DFT-r2SCAN predicts that PbS [P6<sub>3</sub>/mmc] (remark: doubtful: it includes the strain energy of another functional's geometry) has an energy relative to the rock-salt phase of 66.21 meV atom⁻¹. PBEsol+SOC predicts that zinc-blende LiI (remark: doubtful: it includes the strain energy of another functional's geometry) has an energy relative to the rock-salt phase of 12.02 meV atom⁻¹. SCAN predicts that NiAs-type MgSe [P63/mmc] has an energy relative to the rock-salt phase of 9.68 meV atom⁻¹.